formula  system  method  result
4H-SiC  pair made of F on the C site and a C-on-Si antisite, 4H polytype, charge 0, spin 1/2, on the hexagonal site of Si and the quasi-cubic site of C, about Cs symmetry, nucleus: Si with 4 C at 1.88 to 1.90 Å, 2.64 Å from the atom with the most spin, mean of 2 alike  DFT-HSE06  atomic spin population (Voronoi partitioning) 0.035 electrons; s contribution to the site's PAW-sphere spin magnetisation 0.006 electrons; local p-channel spin population (PAW-sphere projection) 0.007 electrons; d contribution to the site's PAW-sphere spin magnetisation 0.008 electrons
monoclinic ZrO₂  pair made of a vacancy on the O sublattice and Cl on the O site, charge 0, spin 1/2, on the O site with 3 Zr at a mean 2.09 Å and the O site with 3 Zr at a mean 2.09 Å, about C1 symmetry, nucleus: Zr with 5 O at 2.11 to 2.34 Å and 1 Cl at 2.42 Å, with the most spin  DFT-HSE06  atomic spin population (Voronoi partitioning) 0.495 electrons; s contribution to the site's PAW-sphere spin magnetisation 0.039 electrons; local p-channel spin population (PAW-sphere projection) 0.001 electrons; d contribution to the site's PAW-sphere spin magnetisation 0.322 electrons; Nf↑ − Nf↓ in the atom's PAW sphere 0.001 electrons